First-principles data

ensemble Monte Carlo (on r2SCAN's valleys corrected by HSE06) gives orthorhombic Sr3As4 in No. 43 an electron v_d (20 kV/cm) of 0.198 10⁷ cm/s.